DFT results

LC-ωPBE-D3(BJ)/SMD//B3LYP-D4 run on reaction of F⁻ with the Si(SiH3)3–Br cluster model of halogen-etched Si that breaks the Si–Br bond in water, 4 additional explicit water molecules, 1 M etchant, associative mechanism (remark: this method missed its lab check; no saddle was found, so a constrained structure stands in for it) finished: Gibbs energy of the first transition state relative to the separated reactants (Si-F forms, 25 °C) = 26.3 kJ/mol, Gibbs energy of the second transition state relative to the separated reactants (Si-Br breaks, 25 °C) = -27.5 kJ/mol
rev-vdW-DF2 on r²SCAN+rVV10 geometries run on isolated HCl molecule on an unsupported h-BN monolayer containing a 13-atom pore (three rings around one B) with one H on each of the 9 rim atoms (remark: r2SCAN+rVV10 missed its lab check on the few such cases measured; partly strain, at r2SCAN+rVV10's lattice constant; only a gas that has settled in a well meets a barrier) finished: energy relative to the free gas (at the transition state for passing through) = -0.173 eV